V_O near the GeO₂/Ge(001) interface, 2.5 Å into the amorphous GeO2 from interface 2, at a site bonded to 2 Ge | HSE06 (remark: one site in one model; this method missed its lab check) | isotropic hyperfine coupling constant A_iso of the 73Ge nucleus with the most spin density, charge state +1: -639.2 MHz
intermediate in the aqueous oxidation of the Si-Si bond of Si(SiH3)(OH)2-SiH3 (a cluster model of silicon) by H2O2 with HCl, 3 further explicit waters, etchant at 1 mol/L, its parts already together, multistep oxidation; at this point: adduct | B3LYP-D4/C-PCM | internuclear distance of the scissile Si–Si bond to the leaving group: 2.352 Å
loss of Cl⁻ from the loosely bound NFCl₂⁻ complex to give NFCl in the gas phase | ωB97M-V//ωB97X-D3(BJ) (remark: not checked against measurements) | dissociation energy at 0 K: 0.21 eV
HZO in Pc, Hᵢ–F_{O} complex, polar orthorhombic phase, Hf and Zr in alternate (001) planes, charge -1, spin 1/2, on the O site with 1 Hf and 2 Zr at a mean 2.11 Å, about C1 symmetry, nucleus: Hf with 7 O at 2.04 to 2.25 Å, 3.45 Å from the atom with the most spin | DD-PBE0 on HSE06 geometries (remark: this charge is never the stable one) | atomic spin population (Voronoi partitioning): 0.006 electrons